Calculated properties

## amorphous Si73Mg15Y12 oxide
r2SCAN+rVV10 results
remark: a learned potential made the glass
Cahill-Pohl minimum thermal conductivity at 300 K: 1.1 W/(m K)
Cahill-Pohl minimum thermal conductivity at high temperature: 1.3 W/(m K)
longitudinal speed of sound: 5.88 km/s
transverse speed of sound: 3.43 km/s

## glassy C:H (18 at.% H, 2.378 g/cm3)
r2SCAN+rVV10 results
remark: a learned potential made the glass
Cahill-Pohl minimum thermal conductivity at 300 K: 1.9 W/(m K)
Cahill-Pohl minimum thermal conductivity at high temperature: 4.1 W/(m K)
longitudinal speed of sound: 12.5 km/s
transverse speed of sound: 7.28 km/s

## glassy Sb–Te–Se (22 at.% Sb, 59 at.% Te and 19 at.% Se)
r2SCAN+rVV10 results
remark: a learned potential made the glass; its conductivities tend to be high
Cahill-Pohl minimum thermal conductivity at 300 K: 0.24 W/(m K)
Cahill-Pohl minimum thermal conductivity at high temperature: 0.25 W/(m K)
longitudinal speed of sound: 2.24 km/s
transverse speed of sound: 1.20 km/s

## glassy Si-Al-O-N (cation ratio Si:Al = 67:33, N/(N+O) = 0.39)
r2SCAN+rVV10 results
remark: a learned potential made the glass
Cahill-Pohl minimum thermal conductivity at 300 K: 1.4 W/(m K)
Cahill-Pohl minimum thermal conductivity at high temperature: 1.9 W/(m K)
longitudinal speed of sound: 8.20 km/s
transverse speed of sound: 4.72 km/s

## glassy Hf-O-N (N/(N+O) = 0.31)
r2SCAN+rVV10 results
remark: a learned potential made the glass
Cahill-Pohl minimum thermal conductivity at 300 K: 0.91 W/(m K)
Cahill-Pohl minimum thermal conductivity at high temperature: 1.0 W/(m K)
longitudinal speed of sound: 4.78 km/s
transverse speed of sound: 2.50 km/s

## glassy Sb–Te–Se (40 at.% Sb, 26 at.% Te and 34 at.% Se)
r2SCAN+rVV10 results
remark: a learned potential made the glass; its conductivities tend to be high
Cahill-Pohl minimum thermal conductivity at 300 K: 0.24 W/(m K)
Cahill-Pohl minimum thermal conductivity at high temperature: 0.24 W/(m K)
longitudinal speed of sound: 2.19 km/s
transverse speed of sound: 1.15 km/s

## amorphous Si77C15H8 at 2.190 g/cm³
r2SCAN+rVV10 results
remark: a learned potential made the glass
Cahill-Pohl minimum thermal conductivity at 300 K: 1.1 W/(m K)
Cahill-Pohl minimum thermal conductivity at high temperature: 1.4 W/(m K)
longitudinal speed of sound: 7.49 km/s
transverse speed of sound: 4.58 km/s

## glassy La-Lu-O-N (cation ratio La:Lu = 50:50, N/(N+O) = 0.13)
r2SCAN+rVV10 results
remark: a learned potential made the glass
Cahill-Pohl minimum thermal conductivity at 300 K: 0.67 W/(m K)
Cahill-Pohl minimum thermal conductivity at high temperature: 0.71 W/(m K)
longitudinal speed of sound: 4.13 km/s
transverse speed of sound: 2.06 km/s

## glassy TiTaNbOx (Ti:Ta:Nb = 61:33:6)
r2SCAN+rVV10 results
remark: a learned potential made the glass
Cahill-Pohl minimum thermal conductivity at 300 K: 0.97 W/(m K)
Cahill-Pohl minimum thermal conductivity at high temperature: 1.1 W/(m K)
longitudinal speed of sound: 5.07 km/s
transverse speed of sound: 2.73 km/s

## glassy Si-Ca-O-N (cation ratio Si:Ca = 93:7, N/(N+O) = 0.18)
r2SCAN+rVV10 results
remark: a learned potential made the glass
Cahill-Pohl minimum thermal conductivity at 300 K: 1.2 W/(m K)
Cahill-Pohl minimum thermal conductivity at high temperature: 1.4 W/(m K)
longitudinal speed of sound: 6.64 km/s
transverse speed of sound: 3.89 km/s

## glassy hafnium titanium oxide (Ti/(Hf+Ti) = 0.29)
r2SCAN+rVV10 results
remark: a learned potential made the glass
Cahill-Pohl minimum thermal conductivity at 300 K: 0.96 W/(m K)
Cahill-Pohl minimum thermal conductivity at high temperature: 1.1 W/(m K)
longitudinal speed of sound: 4.92 km/s
transverse speed of sound: 2.58 km/s

## glassy Sb–Te–S (21 at.% Sb, 14 at.% Te and 65 at.% S)
r2SCAN+rVV10 results
remark: a learned potential made the glass; its conductivities tend to be high
Cahill-Pohl minimum thermal conductivity at 300 K: 0.32 W/(m K)
Cahill-Pohl minimum thermal conductivity at high temperature: 0.32 W/(m K)
longitudinal speed of sound: 2.54 km/s
transverse speed of sound: 1.39 km/s